Calculations on ordered AlAs₀.₂₅Sb₀.₇₅ (#8) with TPSS (remark: doubtful: it includes the strain energy of another functional's geometry) yield a ΔEf of -0.20 eV/atom.
Calculations on the (001) facet of VW₂Si₆ (#71) (9.5-Å-thick slab) with DFT-PBEsol yield a mean nearest-neighbor separation of 2.537 Å, a z_max − z_min of the slab's atomic positions of 7.799 Å and a closest atom–atom distance of 2.499 Å.
With PET-MAD-S 1.6+D3(BJ) (machine-learned potential), we obtain for Vac_Au (q = 0) in RbAu (#221) (rubidium-rich, 32 atoms/cell) a formation energy of -0.34 eV.
Calculations on Cd substituting for Al (site 2 of 2) in GaAlP2 (R3m) (1 in 8) with DFT-r2SCAN yield a cell parameter a of 3.868 Å, a c of 38.16 Å, a mean distance between the dopant and its 4 nearest neighbours of 2.517 Å and a change in cell volume per atom of 1.254 %.
Calculations on HfZrSn3S5Se5 (P3m1) with rev-vdW-DF2 yield a theoretical bandgap of 0.36 eV.
Calculations on Cl substituting for S in a sheet of GeSSe (1 in 12) with DFT-PBE (remark: doubtful) yield an E_vac − EF of 5.85 eV.
Calculations on Vac_In (q = 0) in ordered Cd₀.₅Zn₀.₅In₂O₄ (#216) (supercell size: 28 atoms, reference: pure elements) with rSCAN (remark: doubtful: it includes the strain energy of another functional's geometry) yield a formation energy of 9.14 eV.
With PET-MAD-S 1.6+D3(BJ) (machine-learned potential), we obtain for Sb₂SSeTe (#160) an elastic tensor component C44 of 21.57 GPa and a Poisson's ratio (Hill) of 0.275.